DFT results

[r²SCAN] NbO16Sn11Sr4 in P1: calculated electronic band gap = 0.57 eV
[r²SCANh] TlAg7Cd16Ga8S32 in Cm: calculated electronic band gap = 1.82 eV
[HSE] Na2Te2O5 in C2/c: calculated electronic band gap = 4.09 eV
[r²SCAN+rVV10] Na2O4SnZn in Pc: calculated electronic band gap = 2.26 eV